DFT results

1. TaCrAlC (P6<sub>3</sub>mc): PBEsol density of states within about 0.2 eV of the Fermi level 0.557 states/eV per atom, shear modulus (Hill average) 132.6 GPa, Young's modulus (Hill average) 324.7 GPa, elastic constant C11 362.5 GPa, elastic constant C12 97.13 GPa, elastic constant C13 130.3 GPa
2. Sc<sub>2</sub>Rh<sub>5</sub>P<sub>2</sub> (P4/mmm), neutral antisite Sc on the P sublattice (Sc<sub>P</sub>), 36-atom host supercell, chemical potentials taken from the elemental phases: PBEsol formation energy 2.8 eV
3. Ca2MgSbBi (Cmc21), (010) surface, 8.7 Å film: optB88-vdW (remark: doubtful: it includes the strain energy of another functional's geometry) surface energy 0.7 J/m²
4. Sc6RuGa2 (P-62m): PET-OMat-S (machine-learned potential) shear modulus (Hill average) 30.51 GPa, Young's modulus (Hill average) 79.76 GPa, elastic constant C11 104.5 GPa, elastic constant C12 47.44 GPa, elastic constant C13 56.97 GPa, elastic constant C33 88.69 GPa
5. Sc<sub>3</sub>In<sub>2</sub>Te<sub>6</sub> (C2/m): LDA density of states within about 0.4 eV of the Fermi level 0.298 states/eV per atom
6. Co<sub>2</sub>PtNi<sub>2</sub> (I4/mmm), (110)-oriented surface, 7.3 Å slab: HSE03 (remark: doubtful: the run may have ended in a false, metastable or unconverged electronic or spin state) net magnetic moment 1.2 μB per atom
7. Ta<sub>2</sub>O<sub>5</sub> (Cmmm), Au at the Ta position (Au<sub>Ta</sub>), sublattice concentration 1/8: PBEsol calculated widest gap near the Fermi level 0.678 eV, calculated gap between filled and empty levels 0.678 eV [experiment: undoped Ta2O5 (phase not stated): band gap = 3.9 eV]
8. Fe<sub>2</sub>MnSnN (P4/mmm), Ga at the Sn position (Ga<sub>Sn</sub>), 12.5% Ga doping: PBEsol+DMFT largest lasting moment of a d shell in the paramagnet 1.724 μB, largest instantaneous moment of a d shell 2.519 μB
9. MgScNiCu (F-43m), neutral Mg-on-Cu antisite, 32-atom cell: r²SCAN mean outward shift of the defect site's first shell of neighbours 0.096 Å, largest shift of a host atom 0.113 Å
10. Ca<sub>2</sub>RhIn<sub>8</sub> (P4/mmm), neutral In-site vacancy (V<sub>In</sub>) (site 2 of 3), 33-atom host supercell, chemical potentials taken from the elemental phases: HSE06 (remark: doubtful: it includes the strain energy of another functional's geometry) formation energy 1.0 eV
11. Ba<sub>2</sub>ScPd<sub>4</sub>Sb<sub>3</sub> (P-4m2), neutral Ba-site vacancy (V<sub>Ba</sub>), 30-atom host supercell, chemical potentials taken from the elemental phases: r²SCAN+SOC (remark: doubtful: it includes the strain energy of another functional's geometry) formation energy 3.5 eV
12. Sc<sub>6</sub>IrCo<sub>5</sub> (C2/m): LDA density of states within about 0.4 eV of the Fermi level 0.524 states/eV per atom